According to r2SCAN on HSE06 geometries, Mg on C's site next to Sn on C's site in C (Fd-3m) (charge +2, spin 1, about C3v symmetry, nucleus: C with 4 C at 1.51 to 1.56 Å, 1.51 Å from the atom with the most spin, mean of 6 alike) (remark: probably depends on the cell's size; in a test radical the isotropic part was over 25% off the all-electron value) has an isotropic ¹³C hyperfine coupling a of -3.17 MHz and an axial ¹³C hyperfine coupling b (A∥ = a + 2b) of 1.15 MHz.

At the r2SCAN molecular dynamics level, one impact of a neutral 15 eV Ar atom on initially bare Cu(111), after adding 9.1 Cl per nm² (incident along the normal, aimed at a point 0.1 Å from the middle of the widest gap between the top atoms, on a line that passes 0.09 Å from Cu 0.5 Å below the top and 1.39 Å from Cu 2.5 Å below the top, slab at 0 K) (remark: not checked against measurements; one trajectory, not a mean) shows a kinetic energy of the reflected Ar of 2.54 eV, a share of its energy that the reflected Ar keeps of 16.9 %, an exit angle of the reflected Ar (from the normal) of 1 degrees and a scattering angle of the reflected Ar (from its incident direction) of 179 degrees.

At the PBE0-D3(BJ)//ωB97X-D3(BJ) level, the gas-phase ion-pair formation e⁻ + Fe(C2Me2)(CO)4 → Fe(C2Me2)(CO)3⁻ + CO⁺ + e⁻ (C2Me2: 2-butyne) (remark: not checked against measurements; the double hybrid and the other functionals disagree) shows a thermochemical threshold energy at 0 K of 13.17 eV.

According to RPBE, ZrN (Fm-3m) (in tension along [211], other stresses relaxed) (remark: not checked against measurements) has an engineering tensile strain at the peak stress of 15 %.

According to PBEsol, GB diffusion of Re in the Σ5 (210)[001] symmetric tilt GB of fcc Rh (remark: the same calculation in r2SCAN missed its lab check; not relaxed in its magnetic state) has a segregation energy from its most stable site in bulk Rh (negative if bound) of -0.07 eV.

According to HSE06 on r2SCAN geometries, a Ga atom (bonded to 6 O at 1.90 to 2.16 Å) in amorphous In-Ga-O with In:Ga = 3:1 (defect-free, quenched sample 6) (remark: such values missed their lab check; a learned potential made the glass) has a quadrupole coupling C_Q of ⁷¹Ga of 13.2 MHz.

At the r2SCAN level, an O atom (bonded to 2 Ga and 1 Zn; 2.65 Å from the defect) at an O vacancy holding one H (charge -1; as H on metal; the missing O was bonded to 3 Ga; nearest metals Ga at 1.5 Å, Ga at 1.7 Å, Ga at 2.1 Å, Zn at 3.6 Å and Ga at 3.6 Å) in amorphous Ga-Zn oxide (Ga:Zn = 2:1) (remark: such values missed their lab check; a learned potential made the glass; metals trap two of the electrons) shows a quadrupole coupling C_Q of ¹⁷O of 5.42 MHz and a field-gradient asymmetry η of 0.27.

At the r2SCAN on r2SCAN+rVV10 geometries level, one Ne atom in ZnSnO3 (amorphous) (at one cell's bottleneck, centred 1.04 Å from the nearest atom of the undisturbed glass, closest contact Ne to Zn 2.11 Å) (remark: not checked against measurements; a learned potential made the glass; bonds of the glass change; the gas only turns or shifts at the saddle) shows a barrier to permeation (highest point of the easiest path through the glass, relative to the free gas) of 2.12 eV and a barrier to diffusion (highest point of the easiest path through the glass, relative to the lowest site) of 1.51 eV.

According to r2SCAN ΔSCF on r2SCAN+rVV10 geometries, an N atom (in C4H12NSi; bonded to 2 C and Si, and to In of the surface) of the adsorbed product of the step O-H* + SiH2(NEt2)2 → O-SiH2(NEt2)* + HNEt2 on hydroxyl-terminated bixbyite In2O3(111) with 3.4 bridging OH groups per square nanometer (coverage 0.56 per nm²) (remark: its lab check passed, but had no case like this; the product may have lower forms) has a core-level N 1s binding energy (from the vacuum level of the adsorbate-free surface, calibrated to one measured line) of 403.08 eV.

At the r2SCAN+rVV10 level, the etch step (*Ge)2(*GeH)Ge(NH2) + H2O(g) → (*Ge)2Ge(NH2)(OH) + *GeH2 (H2O breaking the Ge-Ge dimer bond) on H-terminated Ge(100)-(2×1) (one H per dimer atom) (1.28 nm² cell) shows a zero-point correction to the activation barrier (from the adsorbed state) of -0.05 eV, a zero-point correction to the transition-state energy (relative to the separated reactants) of 0.04 eV, a zero-point correction to the adsorption energy before reaction of 0.09 eV and a zero-point correction to the reaction energy (from the separated reactants to the product) of -0.02 eV.

According to r2SCAN, an In atom (bonded to 6 O; 3.11 Å from the defect) at an O vacancy (charge +2; the missing O was bonded to 2 In and 1 Ga; nearest metals Ga at 2.3 Å, In at 2.5 Å, In at 2.6 Å, Zn at 2.9 Å and In at 3.1 Å) in amorphous In-Ga-Zn-O (In:Ga:Zn = 3:2:1) (remark: such values missed their lab check, which had only other elements; a learned potential made the glass) has a quadrupole coupling C_Q of ¹¹⁵In of -357 MHz and a field-gradient asymmetry η of 0.53.

According to r2SCAN+rVV10, Sr-site-substituted SrTiO3 in the perovskite structure (4 Ba per 8 f.u.) (one quasi-random cell, (111) film clamped to the lattice of SrRuO3, space group Cc, pseudocubic axes a ≤ b ≤ c) (remark: this method missed its lab check; for one orientation of the dopants; the cell is polar, so this may be a frozen ferroelectric's response; r2SCAN+rVV10 missed a lab check of how strain shifts anatase's soft mode; omits the quantum motion that keeps real SrTiO3 non-polar) has a soft-mode frequency along a of 140 cm-1, a soft-mode frequency along b of 140 cm-1, a soft-mode frequency along c of 107 cm-1, a soft-mode share of the ionic permittivity along a of 0.36, a soft-mode share of the ionic permittivity along b of 0.36 and a soft-mode share of the ionic permittivity along c of 0.21.